{"formula": "VPd11", "sg": "Cmmm", "xc": "DFT-r2SCAN", "magnetic moment per atom [Bohr magnetons per atom]": 0.02}